| formula | symmetry | functional | density of states within about 0.2 eV of the Fermi level [states/eV per atom] | mean Fermi velocity [10⁵ m/s] |
|---|---|---|---|---|
| NbRuGe | P-6m2 | r2SCAN+D3(BJ)+SOC | 0.463 | 6.036 |